aluminium nitride, Si_Al-Y_Al pair, charge 0, spin 1/2, about C1 symmetry, nucleus: N with 1 Si at 1.82 Å and 3 Al at 1.90 to 1.93 Å, 1.82 Å from the atom with the most spin | HSE06 | principal ¹⁴N hyperfine value (smallest in size): 32.0 MHz | principal ¹⁴N hyperfine value (middle in size): 32.2 MHz | principal ¹⁴N hyperfine value (largest in size): 37.1 MHz | core-polarization part of the isotropic ¹⁴N hyperfine coupling: -0.88 MHz
gallium mononitride, B_Ga-Ca_Ga pair, charge 0, spin 1/2, about Cs symmetry, nucleus: N with 3 Ga at 1.96 Å, with the most spin | HSE06 | principal ¹⁴N hyperfine value (smallest in size): -6.15 MHz | principal ¹⁴N hyperfine value (middle in size): -6.26 MHz | principal ¹⁴N hyperfine value (largest in size): 108 MHz | core-polarization part of the isotropic ¹⁴N hyperfine coupling: -38.8 MHz